rutile SnO2 (P42/mnm), Tc on Sn's site, net spin 2 μB at charge +1 and 3 μB at charge 0 / HISS (remark: this method missed its lab check) / E(+1/0) - E$_{VBM}$: 1.70 eV / E$_{CBM}$ - E(+1/0): 2.35 eV
α-Sb$_{2}$Te$_{3}$, Te-site Bi, 6c site, 3-fold coordinated by antimony, average site–Sb distance 3.00 Å / HSE06 + a hydrogenic model with r2SCAN's band mass (remark: an unsure finite-size correction; spin-orbit coupling matters here, and is left out; this method missed its lab check) / E(0/-1) - E$_{VBM}$: 0.00 eV / E$_{CBM}$ - E(0/-1): 0.47 eV
added cobalt atom in sp²-hybridized amorphous BN, mean over the most stable site of each cell / r2SCAN (remark: not checked against measurements; the glass is a bond-switching model; the guest binds to a flaw of the glass in some cells) / E(+1/-1) - E$_{VBM}$: 0.89 eV
wurtzite AlN, O in an interstitial position, total magnetic moment 1 μB for q = -1 and 0 μB for q = -2, metastable configuration at q = -2 / DD-r2SCAN (remark: one charge is never the lowest (negative U)) / E(-1/-2) - E$_{VBM}$: 3.59 eV / E$_{CBM}$ - E(-1/-2): 3.06 eV
zinc blende GaAs (No. 216), W in an interstitial position, total spin moment of 1 μB in the +1 charge state and 0 μB in the 0 charge state / HISS (remark: this method missed its lab check) / E(+1/0) - E$_{VBM}$: 1.17 eV / E$_{CBM}$ - E(+1/0): 0.55 eV
zircon (ZrSiO$_{4}$), Cl in an interstitial position / DD-RSH-CAM (remark: a lower state may be missing; an unsure finite-size correction; the carriers may be the host's own; a charge may not be stable; this method missed its lab check) / E(+5/+4) - E$_{VBM}$: 1.10 eV / E$_{CBM}$ - E(+5/+4): 6.90 eV
diamond cubic Si, S–O defect pair (S$_\text{Si}$–O$_\text{i}$), total spin moment of 0 μB in the +2 charge state and 1 μB in the +1 charge state / r2SCAN (remark: this method missed its lab check) / E(+2/+1) - E$_{VBM}$: 0.19 eV / E$_{CBM}$ - E(+2/+1): 0.58 eV
β-Ga2O3 (C2/m), Ir on Ga's site, on the Ga site with 6 O neighbours at a mean 2.00 Å, net spin 2 μB at charge +2 and 1 μB at charge +1 / HSE06 / E(+2/+1) - E$_{VBM}$: 1.07 eV / E$_{CBM}$ - E(+2/+1): 3.14 eV
alpha-CaF$_{2}$, La–vacancy defect pair (La$_\text{Ca}$–V$_\text{Ca}$), lowest-energy structure taken separately for each charge / r2SCAN (remark: not checked against measurements) / E(0/-1) - E$_{VBM}$: 0.51 eV / pressure derivative of the (0/-1) level position above the valence-band maximum: 33 meV/GPa / d[E$_{C}$ − ε(0/-1)]/dP: 34 meV/GPa
4H-SiC (P63mc), N on C's site next to N on C's site, in its lowest form at each charge / r2SCAN (remark: the pair may not be bound; not checked against measurements) / E(+2/+1) - E$_{VBM}$: 2.34 eV / pressure derivative of the (+2/+1) level position above the valence-band maximum: 5 meV/GPa / d[E$_{C}$ − ε(+2/+1)]/dP: -2 meV/GPa
interstitial O in amorphous In-Ga-O with an In/Ga atomic ratio of 1/1, at a site where it rests at charge 0 as a peroxide ion, with O bonded to In at 2.17 Å, In at 2.19 Å, and O bonded to Ga at 1.96 Å, Ga at 2.20 Å, In at 2.29 Å / r2SCAN (remark: a learned potential made the glass; not checked against measurements, and a related check on crystals missed; a single hole may be bound too weakly; one site in one model; includes a lasting rearrangement of the glass) / E(-1/-2) - E$_{VBM}$: 0.53 eV
rutile MgF$_{2}$, F-site Se / G0W0 from r2SCAN + r2SCAN relaxation energies (remark: an unsure finite-size correction; the carriers may be the host's own; a charge may not be stable; the host's gap may be too narrow; not converged with the cell's size; not checked against measurements) / E(+4/+3) - E$_{VBM}$: 2.26 eV